First-principles data

- CrMnCo2 [P4/mmm]: r2SCAN meta-GGA reflectance (450 nm) 63 %, reflectance (550 nm) 63 %, reflectance (633 nm) 60 %, reflectance (650 nm) 60 %
- Y6Pt2Al [Immm]: r2SCAN meta-GGA reflectance (450 nm) 48 %, reflectance (550 nm) 52 %, reflectance (633 nm) 55 %, reflectance (650 nm) 56 %